Calculated properties

Calculations on randomly distributed W_Cu substitutional defects in Cu [Fm3̄m, cubic] (concentration of 2.9 per 100 host sites) with r2SCAN on PBEsol geometries yield a rough share of the projected density of states at the Fermi level (on Cu) of 85 % and a rough share of the projected density of states at the Fermi level (on W) of 15 %. With r2SCAN on PBEsol geometries, we obtain for randomly distributed Zn_Ru substitutional defects in Ru [P6₃/mmc, hexagonal] (concentration of 3.1 per 100 host sites) a rough share of the projected density of states at the Fermi level (on Ru) of 99 % and a rough share of the projected density of states at the Fermi level (on Zn) of 1 %. Calculations on randomly distributed Mo_W substitutional defects in WC [P6̄m2, hexagonal] (defect-to-lattice-site ratio 2.9:100, corresponding to 6% of the tungsten positions) with r2SCAN on PBEsol geometries yield a rough share of the projected density of states at the Fermi level (on W) of 82 %, a rough share of the projected density of states at the Fermi level (on C) of 13 % and a rough share of the projected density of states at the Fermi level (on Mo) of 6 %.